DFT results

* lanthanum zirconate (Fd3̄m): r2SCAN meta-GGA largest principal value of the lattice thermal conductivity tensor at 300 K calculated with the r²SCAN functional 2.35 W/(m·K)
* Y₂OS₂ (P2₁/c): r2SCAN meta-GGA largest principal value of the lattice thermal conductivity tensor at 300 K calculated with the r²SCAN functional 4.57 W/(m·K)
* magnesium hafnate (R3̄), temperature: 300: r2SCAN meta-GGA largest principal value of the lattice thermal conductivity tensor at 300 K calculated with the r²SCAN functional 9.51 W/(m·K), r2SCAN-BTE orientationally averaged lattice thermal conductivity at 300 K in the isotopically pure limit 9.46 W/(m·K), proportion of heat-carrying phonon scattering due to four-phonon interactions in an r2SCAN BTE calculation at 300 K 4.2 %, κ-weighted median phonon MFP (r2SCAN, BTE, 300 K) 88.3 nm, lattice thermal conductivity along the a axis at 300 K from the Boltzmann transport equation with r2SCAN 9.33 W/(m·K), r2SCAN lattice thermal conductivity κL in the b direction at 300 K from the phonon Boltzmann equation 9.33 W/(m·K)
* MgSiO3 post-perovskite (Cmcm): r2SCAN meta-GGA largest principal value of the lattice thermal conductivity tensor at 300 K calculated with the r²SCAN functional 25.45 W/(m·K)
* Lu₂ZrO₅ (C2/c), temperature: 300: r2SCAN meta-GGA largest principal value of the lattice thermal conductivity tensor at 300 K calculated with the r²SCAN functional 6.01 W/(m·K), r2SCAN-BTE orientationally averaged lattice thermal conductivity at 300 K in the isotopically pure limit 5.68 W/(m·K), proportion of heat-carrying phonon scattering due to four-phonon interactions in an r2SCAN BTE calculation at 300 K 4.7 %, κ-weighted median phonon MFP (r2SCAN, BTE, 300 K) 49.2 nm, lattice thermal conductivity along the a axis at 300 K from the Boltzmann transport equation with r2SCAN 5.79 W/(m·K), r2SCAN lattice thermal conductivity κL in the b direction at 300 K from the phonon Boltzmann equation 5.63 W/(m·K)
* LaAgOTe (P4/nmm): r2SCAN meta-GGA largest principal value of the lattice thermal conductivity tensor at 300 K calculated with the r²SCAN functional 1.72 W/(m·K)
* CaTiGeO5 (C2/c): r2SCAN meta-GGA largest principal value of the lattice thermal conductivity tensor at 300 K calculated with the r²SCAN functional 3.00 W/(m·K)
* y-YDS: r2SCAN meta-GGA largest principal value of the lattice thermal conductivity tensor at 300 K calculated with the r²SCAN functional 8.05 W/(m·K)
* Sr₂BeSi₂O₇ (P4̄2₁m): r2SCAN meta-GGA largest principal value of the lattice thermal conductivity tensor at 300 K calculated with the r²SCAN functional 5.00 W/(m·K)
* SrAl2O4 (P21): r2SCAN meta-GGA largest principal value of the lattice thermal conductivity tensor at 300 K calculated with the r²SCAN functional 2.88 W/(m·K)
* langasite-type STGS: r2SCAN meta-GGA largest principal value of the lattice thermal conductivity tensor at 300 K calculated with the r²SCAN functional 2.31 W/(m·K)
* Mn₂FeTaO₆ (R3), temperature: 300: r2SCAN meta-GGA (remark: without scattering by spins) largest principal value of the lattice thermal conductivity tensor at 300 K calculated with the r²SCAN functional 5.59 W/(m·K), r2SCAN-BTE orientationally averaged lattice thermal conductivity at 300 K in the isotopically pure limit 5.32 W/(m·K), lattice thermal conductivity along the a axis at 300 K from the Boltzmann transport equation with r2SCAN 5.59 W/(m·K), r2SCAN lattice thermal conductivity κL in the b direction at 300 K from the phonon Boltzmann equation 5.59 W/(m·K), lattice thermal conductivity along [001] at 300 K obtained by solving the BTE with r2SCAN force constants 4.78 W/(m·K)